{"compound": "tetragonal Cs2GeMgTe4", "space_group": "I-42m, tetragonal", "method": "r2SCAN+rVV10", "modulus of rigidity [GPa]": 10, "Young's modulus of elasticity [GPa]": 27}
{"compound": "orthorhombic strontium holmium nickel hydride SrHoNiH5", "space_group": "Pbcm, orthorhombic", "method": "DFT-r2SCAN", "remark": "4f moments left out", "net spin moment [μB/atom]": 0.00}
{"compound": "monoclinic gold indium molybdenum selenide Au2In2Mo9Se11", "space_group": "C2/c, monoclinic", "method": "DFT-HSE06", "calculated Eg^dir [eV]": 1.36, "calculated density [g/cc]": 7.54, "ΔE vs. competing phases [meV per atom]": 54}
{"compound": "LaIrTe", "space_group": "F-43m", "method": "DFT-r2SCAN", "net spin moment [μB/atom]": 0.00}
{"compound": "trigonal BF7S", "space_group": "P31, trigonal", "system": "(01-12)-oriented surface", "method": "r2SCAN+rVV10", "remark": "perhaps lowered by a distortion", "specific surface energy [J/m²]": 0.20}
{"compound": "chalcopyrite CdSb2Si", "system": "(103)-oriented surface", "method": "DFT-r2SCAN", "specific surface energy [J/m²]": 0.55}
{"compound": "orthorhombic As5Ga5Si2Te4", "space_group": "C222, orthorhombic", "method": "r2SCAN+rVV10", "modulus of rigidity [GPa]": 24, "Young's modulus of elasticity [GPa]": 60}
{"compound": "BaCu2TiTe4", "space_group": "P3121", "method": "DFT-r2SCAN", "heat of formation [eV/atom]": -0.80}
{"compound": "ScInSeS", "space_group": "R3m", "method": "HSE06+D3", "heat of formation [eV/atom]": -1.43}
{"compound": "orthorhombic ruthenium osmium silicide RuOsSi4", "space_group": "Cmce, orthorhombic", "system": "carriers: holes", "method": "PBEsol, with HSE06's band energies", "hole mobility μh along the most favorable axis, calculated with full matrix elements [cm2/V·s]": 1400, "product of the hole mobility and the 3/2 power of the relative DOS effective mass [cm2/V·s]": 120, "momentum relaxation time τm for holes [fs]": 160, "p-type Seebeck coefficient magnitude predicted by that model for 10¹⁸ carriers/cm³ [uV/K]": 240, "acoustic-phonon contribution to the hole resistivity, to the nearest 5% [%]": 0.00, "valence-band DOS mass m*_DOS based on HSE06 band energies [m_e]": 0.20}
{"compound": "monoclinic MgNiO7P2", "space_group": "P21, monoclinic", "method": "r2SCAN+U", "average volume per atom [Å^3/atom]": 11.7}
{"compound": "cubic O6TeTl2W", "space_group": "P213, cubic", "system": "(210)-oriented surface", "method": "DFT-r2SCAN", "specific surface energy [J/m²]": 0.30}